1. ordered MgBr0.5I1.5 in Pm, free-standing 2D crystal, 3-layer stack: r2SCAN+D3(BJ) mean electron mass 0.42 m_e
2. PtS2 (platinum disulfide) in R-3m, free-standing 2D crystal, 1-layer slab: TASK (remark: doubtful) mean electron mass 0.43 m_e
3. AgCoF4 in Cmmm: DFT-r2SCAN (remark: not the ground state; doubtful) mean electron mass 1.74 m_e
4. Rb3TaSe3Te in Cmc2_1: DFT-r2SCAN mean electron mass 1.04 m_e
5. double perovskite La2CoPtO6: DFT-r2SCAN mean electron mass 3.19 m_e
6. ordered ZnTe0.375Se0.625 in Cm: r2SCAN+D3(BJ) mean electron mass 0.21 m_e
7. RbAlS2 in Ama2: HSE12+SOC mean electron mass 0.37 m_e
8. SnGeSTe in Pm: SCAN+rVV10 mean electron mass 0.29 m_e
9. ordered GeSe0.75Te0.25 in P2_1/m: DFT (LDA) mean electron mass 0.22 m_e
10. Ga2S3 (gallium(III) sulfide) in Cmc2_1: rVV10 mean electron mass 0.17 m_e
11. Al2SiTe in I-42d: DFT-r2SCAN (remark: doubtful) mean electron mass 0.34 m_e
12. HgIn2PbCl4 in C2/m: r2SCAN+SOC (remark: doubtful) mean electron mass 0.46 m_e